Computed values

Compound & Space group & System & Method & Remark & Result \\
\hline
Si & Fd-3m & interstitial Au at the 30° Shockley partial, Burgers vector 1/6⟨112⟩, line along ⟨110⟩, glide plane (111), core structure: glide set, with its core atoms paired along the line, one defect per 15.4 Å of line & HSE06 on r²SCAN geometries & the same calculation in r2SCAN missed its lab check & defect–dislocation interaction energy at defect charge q = +1, with attraction counted as positive 1.44 eV; defect–dislocation interaction energy at defect charge q = 0, with attraction counted as positive 1.84 eV; defect–dislocation interaction energy at defect charge q = -1, with attraction counted as positive 1.88 eV \\
SiC & F4̄3m & substitutional Ta on the Si site at the C-core 90° Shockley partial, Burgers vector 1/6⟨112⟩, line along ⟨110⟩, glide plane (111), core structure: glide set, with the double-period reconstruction, one defect per 12.3 Å of line & dielectric-dependent r²SCAN hybrid on r²SCAN geometries & the same calculation in r2SCAN missed its lab check in Si & defect–dislocation interaction energy at defect charge q = +1, with attraction counted as positive 0.98 eV \\
GaAs & F4̄3m & Mn on Ga's site at the As core of the perfect 60° dislocation, Burgers vector 1/2⟨110⟩, line along ⟨110⟩, glide plane (111), core structure: glide set, with a 5/7 ring and a single period, one defect per 16.0 Å of line & dielectric-dependent r²SCAN hybrid on r²SCAN geometries & the same calculation in r2SCAN missed its lab check in Si; includes the potential of a charged line, which depends on the cell & defect–dislocation interaction energy at defect charge q = -1, with attraction counted as positive 0.61 eV \\